Simulation summary

## amorphous As0.16Se0.84
r²SCAN results
remark: a learned potential made the glass
static dielectric constant: 9.76

## amorphous Si0.72Ca0.28O1.72
r²SCAN results
remark: a learned potential made the glass
static dielectric constant: 6.28

## amorphous Ge0.23Sb0.11S0.66
r²SCAN results
remark: a learned potential made the glass
static dielectric constant: 7.55

## amorphous Ta53Ti19Nb17Zr11 oxide
r²SCAN results
remark: a learned potential made the glass
static dielectric constant: 21.5